Calculated properties

1. Mg2BiO4 (I41/amd), neutral Bi vacancy, 28-atom cell: r²SCAN+SOC density of states within about 0.4 eV of the Fermi level 0.306 states/eV per atom
2. Fe5Co6Al, (001) film, about 12 Å thick ({110} on the underlying cubic axes), with Ir for the outermost Co: hybrid DFT (HSE06) theoretical band gap 0.00 eV